RPBE on rescaled r2SCAN geometries run on hexagonal TiB2 (P6/mmm), one H atom captured by the Ti monovacancy, H neighboring 1 B, incl. Ti vacancy formation, μ_H from H2(g), μ_Ti from pure Ti (remark: not checked against measurements) finished: E_sol (no ZPE) = 5.40 eV, dissolution energy with r2SCAN zero-point correction = 5.47 eV